Crystal & Space group & System & Functional & Result \\
\hline
T2-MgAl2C2 & - & biaxial ε_∥ = -2.4%, (11-20) plane & WC & calculated smallest valence-to-conduction band gap at the same k-point 2.738 eV \\
Si2N2O & Cmc21, No. 36 & +2.4% axial strain along [100] at fixed cross-section & DFT-LDA & mean nearest-neighbour distance 1.673 Å; shortest bond length from Si to its first coordination sphere 1.638 Å; distance from Si to its farthest first-shell neighbor 1.735 Å \\
Cs2TiCl6 & Fm-3m, No. 225 & P = 1.5 GPa & PET-OMat-S+D3(BJ) (machine-learned potential) & lowest zone-center optical phonon frequency (negative if imaginary) 59.50 cm^-1 \\
LaIrIn5 & P4/mmm & +0.8% biaxial strain in the (001) plane & PET-MAD-S 1.6 (machine-learned potential) & volume 24.2 Å³ per atom \\